DFT results

- CaY2Pd (P4/mmm), (110)-oriented surface, slab thickness = 10.0 Å: DFT (LDA) (remark: doubtful) density of states within about 0.2 eV of the Fermi level 1.143 states/eV per atom
- GeSiO4 (P2_1/c), neutral vacancy on the germanium sublattice, 36 atoms per supercell, pure elements as reference: rSCAN (remark: doubtful: it includes the strain energy of another functional's geometry) formation energy 11.98 eV
- D8m pentavanadium trisilicide, (101)-oriented surface, slab thickness = 8.4 Å: DFT-PBEsol work function 4.36 eV
- La5Pd2Ga (Fmmm), neutral gallium interstitial, 32 atoms per supercell, pure elements as reference: MS0 (remark: doubtful: it includes the strain energy of another functional's geometry) formation energy -0.36 eV
- CaAlF6 (Fm-3m): r2SCAN-L density of states within about 0.2 eV of the Fermi level 1.439 states/eV per atom
- CoPtNi2 (I-4m2), neutral interstitial nitrogen atom, 32 atoms/cell: r2SCAN+rVV10 (remark: doubtful) net spin moment of the cell 29.91 μB
- Sr2CN2F2 (P-3m1), (11-20)-oriented surface, slab thickness = 8.0 Å: r2SCAN+D4 theoretical band gap 3.34 eV
- HfTi2NbN4 (Cmmm), selenium-on-nitrogen substitution (next to 2 Hf, 2 Nb and 2 Ti), site fraction 1/16: DFT-PBEsol (remark: doubtful: two programs disagree under PBEsol) substitution energy 4.81 eV
- CdAlCl4 (P-1), sheet, 2 layers: sX-LDA ionization potential 6.97 eV
- HfIr6Si4 (P-6m2), neutral vacancy on the silicon sublattice (6-fold site), 33 atoms per supercell, pure elements as reference: DFT (r2SCAN) formation energy 2.94 eV
- BaRuIn3 (Pm-3m), neutral Ru vacancy, 40-atom cell, from the pure elements: DFT-PBEsol formation energy 0.20 eV
- ScTa4Fe5 (P4/mmm), (110)-oriented surface, slab thickness = 6.4 Å: PET-OMat-S (machine-learned potential) surface energy 2.24 J/m2
- marcasite-type osmium ditelluride, (010)-oriented surface, slab thickness = 12.8 Å: DFT-PBEsol work function 4.74 eV
- Cd3HgSe2Te2 (Cmm2), sulfur-on-tellurium substitution, site fraction 1/8: DFT (r2SCAN) lattice constant a 8.934 Å, lattice constant b 8.935 Å, lattice constant c 6.294 Å, mean distance from the doped site to its 4 nearest neighbours 2.577 Å, change in volume per atom -2.051 %
- CuCd2GaS4 (I-42m): DFT (r2SCAN) electron effective mass 0.15 m_e
- TiAg2 (P6/mmm): DFT (r2SCAN) theoretical band gap 0.00 eV
- Sc6As3PS2 (C2/m): SG4 density of states within about 0.4 eV of the Fermi level 0.305 states/eV per atom
- GaAlNP (Cm), sulfur-on-phosphorus substitution (site 2 of 3), site fraction 1/9: DFT (r2SCAN) theoretical widest gap near the Fermi level 0.519 eV, theoretical gap between filled and empty levels 0.000 eV
- MgBi2F12 (P-1): HSE06+D3 theoretical band gap 4.78 eV
- Ga4NP2As (P-4m2), neutral As vacancy, 32-atom cell, from the pure elements: PBEsol+D3 (remark: doubtful: it includes the strain energy of another functional's geometry) formation energy 2.57 eV
- Mg2Sc3Ag (P4/mmm): hybrid DFT (HSE06) elastic constant C33 76.18 GPa, elastic constant C44 57.66 GPa, Poisson's ratio (Hill average) 0.235, longitudinal speed of sound in a polycrystal 5.534 km/s, transverse speed of sound in a polycrystal 3.256 km/s, elastic Debye temperature 382.4 K
- Ca2Mg3ZnIn (P-1): PET-MAD-S 1.6 (machine-learned potential) volume 25.7 Å³/atom
- V2MnBr6 (C2/m), neutral vacancy on the bromine sublattice (next to 3 V), 27 atoms per supercell, pure elements as reference: rVV10 (remark: not the ground state) formation energy 3.88 eV
- Hf2Pd2Au, (001) slab, approximately 10 Å thick, indexed in the ordered unit cell, with Ag on the outermost Au sites: HISS theoretical band gap 0.00 eV